{"compound": "trigonal intermetallic Mg4Rh2Ag3(10-10) slab", "space_group": "P-3m1, #164", "system": "11.5 Å thick film", "method": "DFT-PBEsol", "specific surface energy [J/m^2]": 1.53}
{"compound": "PtAg", "space_group": "P-3m1", "system": "(0001) surface, 9.5 Å film", "method": "DFT-HSE06", "remark": "doubtful: it includes the strain energy of another functional's geometry", "specific surface energy [J/m^2]": 0.91}
{"compound": "tetragonal intermetallic CaYRh2(110) slab", "space_group": "P4/mmm, #123", "system": "4.8 Å thick film", "method": "DFT-r2SCAN", "specific surface energy [J/m^2]": 1.15}
{"compound": "Mn2Pt5Zn", "space_group": "Pbam", "system": "(100) surface, 5.4 Å film", "method": "MACE-MPA-0 (machine-learned potential)", "specific surface energy [J/m^2]": 1.87}
{"compound": "orthorhombic intermetallic ScZrZn3(010) slab", "space_group": "Cmcm, #63", "system": "12.7 Å thick film", "method": "DFT-r2SCAN", "specific surface energy [J/m^2]": 1.24}
{"compound": "tetragonal intermetallic PtAg3Zn4(110) slab", "space_group": "P4/mmm, #123", "system": "6.1 Å thick film", "method": "PET-OMat-S (machine-learned potential)", "specific surface energy [J/m^2]": 0.95}
{"compound": "rhombohedral intermetallic MgYAu4Zn2(11-20) slab", "space_group": "R-3m, #166", "system": "9.0 Å thick film", "method": "MACE-MPA-0 (machine-learned potential)", "specific surface energy [J/m^2]": 0.80}
{"compound": "MgLaRhGe2", "space_group": "I-4m2", "system": "(100) surface, 12.5 Å film", "method": "HSEsol", "remark": "doubtful: it includes the strain energy of another functional's geometry", "specific surface energy [J/m^2]": 1.48}
{"compound": "tetragonal intermetallic Nb6WRh(100) slab", "space_group": "I4/mmm, #139", "system": "9.1 Å thick film", "method": "DFT-HSE06", "remark": "doubtful: it includes the strain energy of another functional's geometry", "specific surface energy [J/m^2]": 2.60}
{"compound": "cubic strontium rhodium arsenide (SrRhAs)", "space_group": "P2_13, #198", "system": "(001) slab, 13.0 Å thick film", "method": "DFT-PBEsol", "specific surface energy [J/m^2]": 1.08}
{"compound": "cubic intermetallic Mn2CoSn(110) slab", "space_group": "F-43m, #216", "system": "8.4 Å thick film", "method": "DFT-r2SCAN", "remark": "doubtful: it includes the strain energy of another functional's geometry", "specific surface energy [J/m^2]": 0.46}
{"compound": "orthorhombic magnesium nickel oxide (MgNiO3)", "space_group": "Pnma, #62", "system": "(100) slab, 5.1 Å thick film", "method": "AM05", "remark": "doubtful: it includes the strain energy of another functional's geometry", "specific surface energy [J/m^2]": 1.28}
{"compound": "tetragonal intermetallic Ti4IrAu(110) slab", "space_group": "P4/mmm, #123", "system": "8.6 Å thick film", "method": "GAM", "remark": "doubtful: it includes the strain energy of another functional's geometry", "specific surface energy [J/m^2]": 2.29}
{"compound": "orthorhombic TiSiGe(010) slab", "space_group": "Fdd2, #43", "system": "10.8 Å thick film", "method": "DFT (LDA)", "remark": "doubtful: it includes the strain energy of another functional's geometry", "specific surface energy [J/m^2]": 2.09}
{"compound": "monoclinic ordered Mg0.5Cd0.5Te(010) slab", "space_group": "C2/m, #12", "system": "4.2 Å thick film", "method": "PET-MAD-S 1.6 (machine-learned potential)", "specific surface energy [J/m^2]": 0.28}
{"compound": "orthorhombic lead cadmium sulfide (Pb2CdS3)", "space_group": "Immm, #71", "system": "(001) slab, 12.1 Å thick film", "method": "DFT (LDA)", "remark": "doubtful: it includes the strain energy of another functional's geometry", "specific surface energy [J/m^2]": 0.46}